Calculated properties

Within DFT-PBE, AgCo2 (P-3m1) (on the lattice of RhCo2) is found to have a mean NN distance of 2.435 Å and an avg. NN distance at the Ag site (12 neighbors) of 2.644 Å.
NbN (P63mc) was studied in rVV10, where its average DOS within approximately ±0.2 eV of the Fermi level equals 0.295 states/eV per atom and its mean Fermi velocity ⟨vF⟩ equals 3.147 10⁵ m/s.
Within DFT-PBE, Al5PAs3Sb (#44) ((001) biaxial strain, ε = +2.4%) is found to have a longest P bond length in the first coordination shell of 2.457 Å and an ε⊥ (normal to the (001) plane) of -2.364 %.
Li2NiTi3O8 (R3) was studied in PBE+U, where its a equals 5.969 Å and its c-axis lattice parameter equals 14.71 Å.
In3Sc2N5 (#166) was studied in PET-OMAD-S+D3(BJ) (machine-learned potential) (remark: without LO-TO splitting), where its highest Γ-point phonon frequency equals 609 1/cm.
Within DFT-PBE, RuIrCo2 (#12) is found to have a shortest Co–neighbor distance in the first coordination shell of 2.578 Å and a longest Co bond length in the first coordination shell of 2.674 Å.
Within DFT-PBEsol, MnFeCo2Ni4 (Pmm2) (+1.2% uniaxial strain along [001]) is found to have a net spin moment of 1.37 μB per atom.
Bi2TeSe (#156) (-3% strain applied along the [1-100] axis) was studied in PET-MAD-S 1.6+D3(BJ) (machine-learned potential), where its strain-induced change in total energy equals 3.789 meV per atom and its axial stress under uniaxial loading (tensile positive) equals -1.243 GPa.
HfMoN2 (#187) (at 12 GPa) was studied in LAK, where its volume equals 10.8 Å³ per atom.
Fe2Co3Ni3 (P-4m2) (+1% biaxial strain in the (001) plane) was studied in PET-OMat-S (machine-learned potential), where its volume equals 11.1 Å³ per atom.
Within DFT-PBEsol, Sr2SnPbO6 (#123) is found to have a calculated density of 6.942 g/cm3, a mean NN distance of 2.218 Å, an a of 4.147 Å, a c-axis lattice parameter of 8.307 Å and an avg. NN distance at the Sn site (6 neighbors) of 2.053 Å.
KGdIr2Se6 (#123) ((001) biaxial strain, ε = +2.4%) was studied in DFT-PBE, where its volume equals 24.6 Å³ per atom.